Computed values

Task: estimate the RPBE ΔSCF on r2SCAN+rVV10 geometries result for a surface Ta atom (bonded to H and 3 N, and to O of the adsorbate; level with the adsorbate-free surface's top heavy atom; one of 2 alike) beside reacted MeOH (split into CH3O (on Ta) and H (on Ta)) on bare θ-TaN(0001), ending in Ta (coverage = 1.12/nm2) (remark: its lab check passed, but had no case like this; the surface is metastable, as it has a lower form; its calibration, in a metal, may not carry over; other products may be lower).
Answer: Ta 4f7/2 core-level binding energy relative to E_F (calibrated against one experimental peak) 22.99 eV

Q: What does r2SCAN ΔSCF on r2SCAN+rVV10 geometries give for a surface Ta atom (bonded to 10 Ta, and to 2 C of the adsorbate; 0.1 Å above the adsorbate-free surface's top heavy atom) beside intact adsorbed HfCp(NMe2)3 on bare Ta(110) surface (coverage = 0.81/nm2) (remark: its lab check passed, but had no case like this; partly dissociated, with a bond stretched by over 18%)?
A: The Ta 4f7/2 core-level binding energy relative to E_F (calibrated against one experimental peak) is 22.23 eV, the Ta 4f7/2 BE shift from the substrate signal is 0.66 eV, the initial-state contribution to the Ta 4f7/2 core-level shift relative to the substrate peak is 0.74 eV and the core-hole screening contribution to the Ta 4f7/2 BE shift relative to the substrate signal is -0.08 eV.